Simulation summary

| Formula | System | Method | Remark | Result |
|---|---|---|---|---|
| H₃O⁺-promoted acid hydrolysis of the Si–N bond at the SiF₂-NH unit of the silicon nitride model ring SiF₂NH(SiH₂NH)₃ in water | microsolvated by 3 extra waters, 1 mol/L etchant, associative route | ωB97M-V/SMD//B3LYP-D4 | this method missed its lab check; in ωB97M-V/SMD it lies below a neighboring minimum, so is no barrier from that side | ΔG of TS2 vs. separated reactants (H transfer, 25 °C) 18.4 kJ/mol |
| aqueous cleavage of the Ge-Ge bond of GeH(OH)₂-GeH₃ (a cluster model of germanium) by acid hydrolysis with H₃O⁺ | direct mechanism with no adduct intermediate, 3 additional explicit waters, etchant concentration 1 mol/L | LC-ωPBE-D3(BJ)/SMD//B3LYP-D4 | this method missed its lab check; in ωB97M-V/SMD it lies below a neighboring minimum, so is no barrier from that side; probably too high, as the hydronium must stay beside the bond | ΔG(separated reactants → TS2) at 25 °C with 2 H transfers in TS2 186.3 kJ/mol |
| water attack on cluster-modeled SiCN (SiF₃-NHCH₃) with Si-N bond rupture in aqueous solution | associative reaction in pure water with 3 more waters included explicitly | DLPNO-CCSD(T)/CBS//B3LYP-D4 plus ωB97M-V/SMD solvation | this method missed its lab check; a structure keeps a stray imaginary mode | ΔG of TS2 vs. separated reactants (H transfer, 25 °C) 29.2 kJ/mol |
| the aqueous cleavage of the Ge-Ge bond of Ge(GeH3)3-GeH3 (a cluster model of germanium) by water (helped by H3PO4) | 3 further explicit waters, etchant at 1 mol/L, direct path with no adduct | ωB97M-V/SMD//B3LYP-D4 | this method missed its lab check; in ωB97M-V/SMD it lies below a neighboring minimum, so is no barrier from that side | ΔG of TS2 vs. separated reactants (H transfer, 25 °C) 163.2 kJ/mol |